Q: What does r²SCAN give for InCu5Gd (space group No. 62) (remark: the magnetic order is undecided)?
A: The net magnetic moment μ is 0.00 Bohr magnetons per atom.